Computed values

## In2Ta3S6 (space group R32, rhombohedral)
r2SCAN meta-GGA results
5s orbital population per In atom (occupied states): 1.7
centre of gravity of the occupied In 5s states with respect to the Fermi energy: -3.89 eV
5p orbital population per In atom (occupied states): 1.1
5d orbital population per Ta atom (occupied states): 4.0
3p orbital population per S atom (occupied states): 4.5
centre of gravity of the occupied S 3p states with respect to the Fermi energy: -4.01 eV

## Ba2Zn3Ga5 (space group Ibam, orthorhombic)
r2SCAN meta-GGA results
CIELAB lightness L*: 79
CIELAB red-green coordinate a*: 1
CIELAB b*: 0.00
C* (CIELAB color): 1

## Pt3Ge4 (space group C2/m, monoclinic)
r2SCAN meta-GGA results
atomic volume: 18 Å^3/atom

## La2MnPt7P3 (space group I-4m2, tetragonal)
r2SCAN meta-GGA results
atomic volume: 18 Å^3/atom

## Cu2O(AsO4) (space group Pnnm)
r2SCAN meta-GGA results
DOS at the Fermi level: 0.33 per eV per atom

## Cs3TlPu2Cl9 (space group C2/m, monoclinic)
r²SCAN+U results
calculated band gap E_g: 0.0 eV

## Sc2NH2 (space group P-3m1, trigonal)
r2SCAN meta-GGA results
Sc 3d PDOS at E_F (states/eV/Sc atom): 0.68
N 2p PDOS at E_F (states/eV/N atom): 0.043
H 1s PDOS at E_F (states/eV/H atom): 0.005

## Sr3(BO3)2 (space group Pnnm, orthorhombic)
r2SCAN meta-GGA results
effective mass of electrons along the crystallographic c axis: 0.50 m0
electron mass parallel to the b-axis: 0.55 m0
electron effective mass along [100]: 0.60 m0

## Ra2TiTaO6 (space group I4/mmm)
r²SCAN+U shifted to the HSE06 gap results
calculated energy difference ΔE (absorption onset minus band gap): 1.69 eV
threshold energy for direct absorption of 10 per micrometer: 3.51 eV
direct optical absorption coefficient α at λ = 589 nm: 0.062 per μm
theoretical maximum power conversion efficiency of a 0.5 μm thick solar cell from direct absorption: 2.1 %

## C16H12CuN8 (space group C2/c, monoclinic)
r²SCAN+rVV10 results
energy above the ground-state hull: 270 meV/atom
cohesive energy per atom: 5.14 eV/atom
theoretical density: 1.58 g/cm3

## HfZrMnCo (space group F-43m, cubic)
r2SCAN meta-GGA results
calculated band gap E_g: 0.0 eV

## C15 CaRh2
HSE06 hybrid DFT results
calculated band gap E_g: 0.0 eV
measured: band gap = 0 eV (C15, a metal, no gap)

## LiSnF3 (space group R3m, rhombohedral)
HSE06 hybrid DFT results
calculated minimum direct band gap: 5.21 eV
calculated E_gap with SO coupling: 4.87 eV
calculated direct gap E_g,dir with spin-orbit coupling included: 5.19 eV

## VPO4 (space group Cc)
r²SCAN+U results
3d orbital population per V atom (occupied states): 3.0
DOS-weighted average of E − E_VBM over occupied V 3d states: -2.41 eV
3p orbital population per P atom (occupied states): 1.0
DOS-weighted average of E − E_VBM over occupied P 3p states: -6.90 eV
2p orbital population per O atom (occupied states): 5.0
DOS-weighted average of E − E_VBM over occupied O 2p states: -4.63 eV

## HfTiMnCo (space group P4mm, tetragonal)
r2SCAN meta-GGA results
5d orbital population per Hf atom (occupied states): 3.2
centre of gravity of the occupied Hf 5d states with respect to the Fermi energy: -2.37 eV
3d orbital population per Ti atom (occupied states): 2.9
centre of gravity of the occupied Ti 3d states with respect to the Fermi energy: -1.87 eV
3d orbital population per Mn atom (occupied states): 6.0
centre of gravity of the occupied Mn 3d states with respect to the Fermi energy: -1.26 eV

## Rb2Te2 (space group P-62m, hexagonal)
r²SCAN+rVV10 results
m_e* (∥ ab): 4.5 m0
effective mass of electrons along the crystallographic c axis: 0.098 m0